{"compound": "O(2×1)/Mo(110) with threefold-hollow adsorption at θ_O = 0.5", "system": "surface Mo atom (bonded to O and 10 Mo, and to Mo of the adsorbate; 1.0 Å below the adsorbate-free surface's top heavy atom; one of 2 alike) beside reacted Mo(C6H6)2 (split into C6H6Mo (on Mo and O) and C6H6 (with no bond to the surface)), adsorption density 0.89 nm⁻²", "method": "PBEsol ΔSCF on r2SCAN+rVV10 geometries", "remark": "its lab check passed, but had no case like this; other products may be lower", "molybdenum 3d5/2 electron binding energy below the Fermi level after calibration against a single experimental peak [eV]": 228.03, "Mo 3d5/2 CLS relative to the substrate component [eV]": 0.13}